Formula  System  Method  Remark  Result
hydroxylated (101) surface of α-cristobalite SiO2, 4.9 OH nm⁻², all single silanols  reaction O-Hf(NEtMe)3* + N2H4 → O-Hf(NEtMe)2(NHNH2)* + HNEtMe (co-reactant's ligand exchange; following O-H* + Hf(NEtMe)4 → O-Hf(NEtMe)3* + HNEtMe; the grafted Hf is bonded to one O and one OH of the surface), 1.63 nm² supercell  rev-vdW-DF2//r²SCAN+rVV10  r2SCAN+rVV10 missed its lab check on barriers; a barrierless path may exist; a higher saddle may lie on the way; a lower path may exist  activation barrier (from the adsorbed state) 1.20 eV; transition-state energy (relative to the separated reactants) 0.18 eV
otherwise H-terminated Si(001)-(2×1)  reaction AsH2* + H* → AsH* + H2(g) (elimination from an adsorbed fragment; the group's H leaves with the other site's H) at neighbouring atoms of two dimers in one row (Si-AsH2 and Si-H), 2.36 nm² supercell  HSE06-D3(BJ)//r²SCAN+rVV10  not checked against measurements; a spin crossing wasn't calculated; its electronic state is in doubt; the saddle may be that of another motion  activation barrier 2.09 eV; overall barrier (largest rise from any state to a later one, desorption included) 2.11 eV